{"formula": "red copper oxide", "sg": "No. 224", "case": "Na_Cu–H_i center", "xc": "HSE", "binding energy (positive if they attract) (Fermi level at the valence band's top) [eV]": 0.48, "binding energy (positive if they attract) (Fermi level at mid-gap) [eV]": 0.17, "binding energy (positive if they attract) (between neutral defects) [eV]": 0.15}
{"formula": "VAl10", "sg": "Fd-3m", "case": "(110) surface, ending in 5 Al over 2 Al and, on the other side, ending in VAl5 over 5 Al", "xc": "r²SCAN", "mean surface energy [J/m²]": 1.30, "mean tensile surface stress averaged over directions [N/m]": 1.3}
{"formula": "SrTl2GeO4", "sg": "No. 31", "xc": "r2SCAN+rVV10", "energy above hull [meV/atom]": 67, "cohesive energy [eV/atom]": 4.56, "density [g/cm³]": 6.62, "formation energy with spin-orbit coupling [eV/atom]": -1.766}
{"formula": "PrKF4", "sg": "No. 62", "case": "(100) slab, half a plane of F termination above 2 F and F, from the bulk band edges", "xc": "HSE", "remark": "4f levels left out", "electron affinity [eV]": 0.23}
{"formula": "hexagonal dysprosium sesquioxide", "case": "Mg_Dy center", "xc": "HSE", "remark": "further charges may be stable; 4f levels left out", "transition level above valence band (+1/-1) [eV]": 0.73, "transition level below conduction band (+1/-1) [eV]": 5.02}
{"formula": "In2Ba3P4", "sg": "No. 15", "case": "La_Ba center, 4e site at (0, 0.1, 0.25), most favorable growth conditions for the defect", "xc": "r2SCAN+rVV10 with HSE06 band edges", "formation energy with Fermi level in mid gap [eV]": 0.44}
{"formula": "Pd3CaBa2O6", "sg": "No. 69", "case": "(010) slab, half a plane of Ba termination above Ba, from the bulk band edges", "xc": "r²SCAN", "ionization energy [eV]": 1.88}
{"formula": "SnxSr1−xTe (x = 0.743)", "sg": "No. 225", "case": "randomly substituted solid solution", "xc": "r2SCAN+rVV10", "mixing energy [meV/atom]": 32.8, "interaction parameter [eV per shared site]": 0.343, "density [g/cm³]": 5.93, "volume above Vegard's law [%]": 1.1}
{"formula": "CaAgSb", "sg": "Pnma", "case": "interstitial H", "xc": "r2SCAN with HSE06 band edges", "transition level above valence band (0/-1) [eV]": 0.01, "transition level below conduction band (0/-1) [eV]": 0.41}
{"formula": "Cs2Mn(SO4)2·6H2O", "sg": "P21/c", "case": "(010) surface, ending in O over OH, from the bulk band edges", "xc": "r2SCAN+U", "ionization energy [eV]": 5.70}
{"formula": "Sr2InTaO6", "sg": "C2/m", "case": "(11-1) surface, ending in Sr2O2 over O, from the bulk band edges", "xc": "HSE", "electron affinity [eV]": -0.48}
{"formula": "monoclinic hafnium(IV) oxide", "case": "Lu_Hf–N_O center", "xc": "r²SCAN", "binding energy (positive if they attract) (Lu_Hf(-1) + N_O(-1) → Lu_Hf–N_O(-2)) [eV]": -0.38}